Compound & System & Method & Remark & Polar displacement of the metal atoms along the metal–oxygen chains [Å] \\
\hline
monolayer of NbOI$_2$-type NbOFCl (Cl and F on alternate bridges, with the metals paired across Cl) & optimized from a polar starting geometry & GGA-PBEsol & the same calculation in r2SCAN+rVV10 missed its lab check; another form is lower than the polar one & 0.103 \\